{"compound": "CaCu5", "space_group": "P6/mmm", "method": "phonons alone in PBEsol, at 300 K", "300 K mean free path of conduction electrons [nm]": 18.7}